Simulation summary

At the r2SCAN meta-GGA level, Mn3Fe3GeAs2 (P-62m) shows a mass per unit volume of 7.19 g/cm^3, a cohesive energy Ec of 3.89 eV atom⁻¹ and a total density of states (TDOS) at EF of 0.52 per eV per atom.